Computed values

Task: estimate the vdW-DF-cx result for MgCuF$_{3}$ (space group #221).
Answer: electronic DOS in a window of about ±0.4 eV centered on the Fermi energy 2.064 states/eV per atom

Task: estimate the PBEsol result for Ga on the Ge site (site 1 of 4) in CoPd$_{2}$NiGe$_{4}$ (space group #6) (6.25% Ga substitution).
Answer: electronic DOS in a window of about ±0.4 eV centered on the Fermi energy 0.332 states/eV per atom

Task: estimate the PBEsol result for a neutral Al vacancy defect (site 3 of 3) in TiAl$_{3}$O$_{6}$ (space group #146) (40-atom supercell) (remark: doubtful).
Answer: electronic DOS in a window of about ±0.4 eV centered on the Fermi energy 0.148 states/eV per atom and spin polarization near the Fermi level 68.58 %

Task: estimate the PBEsol result for CsCl-type YCu.
Answer: electronic DOS in a window of about ±0.4 eV centered on the Fermi energy 0.704 states/eV per atom

Q: What does LDA give for Fe on the Ta site in TaMoSe$_{4}$ (space group #187) (1 in every 4 substituted) (remark: doubtful)?
A: The electronic DOS in a window of about ±0.4 eV centered on the Fermi energy is 0.188 states/eV per atom.

Q: What does LDA give for VTaC$_{2}$ (space group #174)?
A: The electronic DOS in a window of about ±0.4 eV centered on the Fermi energy is 0.514 states/eV per atom.

Q: What does PBEsol give for W substituting for Zr (site 2 of 2) in Zr3Ta2C5 (space group C2/m) (1 in 9)?
A: The electronic DOS in a window of about ±0.4 eV centered on the Fermi energy is 0.270 states/eV per atom.

Q: What does PBEsol give for Ta substituting for Hf in D023 HfAl3 (space group I4/mmm) (1 in 10)?
A: The electronic DOS in a window of about ±0.4 eV centered on the Fermi energy is 0.291 states/eV per atom.

Task: estimate the PBEsol result for Ga$_{4}$AsSb$_{3}$ (space group #160) (remark: doubtful).
Answer: electronic DOS in a window of about ±0.4 eV centered on the Fermi energy 0.050 states/eV per atom

Q: What does r²SCAN give for TaV$_{5}$N$_{6}$ (space group #189)?
A: The electronic DOS in a window of about ±0.4 eV centered on the Fermi energy is 0.305 states/eV per atom.

Q: What does r²SCAN give for a neutral Zr-on-Hg antisite (site 1 of 2) in ZrScHg$_{6}$ (space group #187) (24-atom supercell)?
A: The electronic DOS in a window of about ±0.4 eV centered on the Fermi energy is 0.600 states/eV per atom.

Task: estimate the WC result for a neutral Ir vacancy in RhIrO4 (space group Cmmm) (24-atom cell).
Answer: electronic DOS in a window of about ±0.4 eV centered on the Fermi energy 0.661 states/eV per atom